r²SCAN gives B1 Co2 Ga1 (space group Cmcm) a maximum local magnetic moment of 1.67 μ_B, a magnetization of 0.67 T, an abs(P(EF)) of 29 % and a lowest energy among non-FM spin configurations, referenced to FM of 14 meV per magnetic atom.

r²SCAN gives Ce1 Ge2 Ti1 (space group I4₁/amd) (remark: the magnetic order is undecided) a maximum local magnetic moment of 0.91 μ_B, a magnetization of 0.01 T and an abs(P(EF)) of 42 %.

r²SCAN gives FePd2Cd (space group P4/mmm) a maximum local magnetic moment of 3.40 μ_B, a magnetization of 0.00 T, an abs(P(EF)) of 0.00 % and a lowest energy among non-FM spin configurations, referenced to FM of -46 meV per magnetic atom.

HSE06+D3 predicts that Au1 F4 (space group Fdd2) has a maximum local magnetic moment of 0.39 μ_B, a magnetization of 0.00 T and a lowest energy among non-FM spin configurations, referenced to FM of -8 meV per magnetic atom.